DFT results

1. SrZnO2 in Pnma, at 8 GPa: PBEsol lowest ω_opt(Γ) (< 0 if imaginary) 39.72 cm⁻¹
2. Zr4NiCu in I422: r2SCAN lowest ω_opt(Γ) (< 0 if imaginary) 109.3 cm⁻¹